Calculated properties

rutile VO2 (space group P42/mnm) (+2.4% shear strain between [110] and [001]) was studied in MS-PBEl, where its density of states within about 0.2 eV of the Fermi level equals 0.423 states/eV per atom, its spin polarisation near the Fermi level equals 100 % and its largest spin moment on one atom equals 1.129 μB. Within MACE-MPA-0 (machine-learned potential), the Rh-Li-Zn-Ga compound RhLiZnGa (space group Pm) (+0.75% uniaxial deformation along [001]) is found to have an energy relative to the unstrained cell of 0.306 meV/atom and a uniaxial stress, positive in tension of 0.918 GPa. Within vdW-DF-C09, lanthanum chromite (space group Imma) is found to have a magnetic moment of 0.00 μB per atom. Within r2SCAN+D3(BJ), Cd2Hg2Te3S (space group P1) is found to have a calculated band gap of 0.29 eV. the Cu-Cd compound Cu7Cd (space group Fm-3m) (+1.5% uniaxial deformation along [001]) was studied in PET-OMat-S (machine-learned potential), where its energy relative to the unstrained cell equals 0.550 meV/atom and its uniaxial stress, positive in tension equals 0.922 GPa. WPS5 (space group C2/c) was studied in PBEsol, where its volume equals 20.8 Å³ per atom. Within PET-MAD-S 1.6 (machine-learned potential), the Ca-Rh-Ag compound Ca4RhAg3 (space group R-3m) is found to have a shear modulus (Hill average) of 21.06 GPa, a Young's modulus (Hill average) of 55.28 GPa, an elastic constant C11 of 76.84 GPa, an elastic constant C12 of 36.62 GPa, an elastic constant C13 of 32.15 GPa and an elastic constant C33 of 87.04 GPa. In5BP3Sb3 (space group P3m1) was studied in MACE-MPA-0 (machine-learned potential), where its lowest optical phonon at the zone centre (negative if imaginary) equals -257.1 cm⁻¹. YAl5As5Se (space group P1) was studied in PET-OMat-S (machine-learned potential), where its lowest optical phonon at the zone centre (negative if imaginary) equals 58.67 cm⁻¹. LiCd2GaSe4 (lithium cadmium gallium selenide) (space group I-42m) was studied in HSE06, where its formation energy equals -0.90 eV per atom. NbCo4Ge3 (space group I4/mmm) was studied in PET-OMat-S (machine-learned potential), where its formation energy equals -0.13 eV per atom. YIrSi3 (yttrium iridium silicide) (space group I4mm) was studied in LDA (remark: doubtful: it includes the strain energy of another functional's geometry), where its formation energy equals -0.85 eV per atom. the Ta-Au compound TaAu (space group P4/mmm) was studied in RPA@r2SCAN, where its formation energy equals -0.02 eV per atom. the Rh-Ni compound Rh3Ni7 (space group C2/m) was studied in PBEsol+DMFT, where its largest lasting moment of a d shell in the paramagnet equals 0.257 μB, its largest instantaneous moment of a d shell equals 1.251 μB and its mass enhancement of the quasiparticles equals 1.748. Within r2SCAN+D3(BJ), the Ba-Ir-Ga compound BaIr2Ga5 (space group Immm) is found to have a density of states within about 0.2 eV of the Fermi level of 0.401 states/eV per atom. NaScTe2 (sodium scandium telluride) (space group P63/mmc) was studied in r2SCAN, where its volume equals 29.5 Å³ per atom. Lu4ZrAg5 (space group P4/mmm) (on the lattice of Sc4ZrAg5) was studied in PET-OMat-S (machine-learned potential), where its shear modulus (Hill average) equals 32.23 GPa, its Young's modulus (Hill average) equals 88.34 GPa, its elastic constant C11 equals 135.2 GPa, its elastic constant C12 equals 102.4 GPa, its elastic constant C13 equals 102.6 GPa and its elastic constant C33 equals 135.4 GPa. Ta5CN4 (space group R-3m) (6 GPa) was studied in r2SCAN, where its calculated band gap equals 0.00 eV. BaAl2Ti2O8 (barium aluminum titanium oxide) (space group P-3) was studied in rigid-ion Morse (force field), where its lowest optical phonon at the zone centre (negative if imaginary) equals 95.73 cm⁻¹. Y3IrCuNiAl3 (space group P-62c) was studied in MS-B86bl, where its density of states within about 0.4 eV of the Fermi level equals 0.780 states/eV per atom. D1a MoNi4 was studied in PBEsol, where its formation energy equals -0.11 eV per atom. FePt (space group Pm-3m) was studied in r2SCAN+SOC (remark: not the ground state), where its density of states within about 0.2 eV of the Fermi level equals 1.118 states/eV per atom, its largest spin moment on one atom equals 3.276 μB, its largest orbital moment on one atom, in size equals 0.081 μB and its energy relative to the P4/mmm structure equals 156.9 meV/atom. As measured, FePt (chemically ordered) has an ordered moment of 2.8 μB (for Fe, neutron diffraction). Within PBEsol, the Rh-Pt compound Rh5Pt3 (space group I-4m2) is found to have a density of states within about 0.2 eV of the Fermi level of 1.589 states/eV per atom. the Ti-Au-Zn compound TiAu4Zn3 (space group P4/mmm) was studied in LDA, where its density of states within about 0.4 eV of the Fermi level equals 0.475 states/eV per atom.